When Hf2CrN3 [P-3m1, No. 164] is calculated with PET-OMat-S (machine-learned potential) (remark: not the ground state), the lowest q = 0 optical phonon frequency ν_opt (minus sign if imaginary) is 98.18 cm-1. We ran SevenNet-0 (machine-learned potential) on Ta3Mo3N4 [P4mm, No. 99] (+1% uniaxial strain parallel to [110]) and found that its lowest q = 0 optical phonon frequency ν_opt (minus sign if imaginary) is 24.59 cm-1. When InAl3SbAs3 [Cm, No. 8] is calculated with MACE-MPA-0 (machine-learned potential), the lowest q = 0 optical phonon frequency ν_opt (minus sign if imaginary) is 70.10 cm-1. We ran GGA-PBEsol on Na2GeO3 [Cmc21] and found that its lowest q = 0 optical phonon frequency ν_opt (minus sign if imaginary) is 131.3 cm-1, its one-third of the trace of the high-frequency dielectric tensor is 2.735 and its isotropically averaged refractive index n(λ → ∞) is 1.654. In the lab, Na2GeO3 (Cmc21) shows a refractive index of 1.59 (orthorhombic, at 589 nm). When Ba2SrZr3O9 [Pmm2, No. 25] is calculated with SevenNet-l3i5 (machine-learned potential), the lowest q = 0 optical phonon frequency ν_opt (minus sign if imaginary) is 49.38 cm-1. When Rb2Ni3S4 [Fmmm, No. 69] (-0.75% uniaxial strain parallel to [010]) is calculated with GGA-PBEsol, the lowest q = 0 optical phonon frequency ν_opt (minus sign if imaginary) is 69.38 cm-1. We ran PET-OMat-S (machine-learned potential) on K4ZnCSe [R3m, No. 160] and found that its lowest q = 0 optical phonon frequency ν_opt (minus sign if imaginary) is 59.45 cm-1. We ran r²SCAN on CdInAlO4 [R3m, No. 160] and found that its lowest q = 0 optical phonon frequency ν_opt (minus sign if imaginary) is 71.01 cm-1.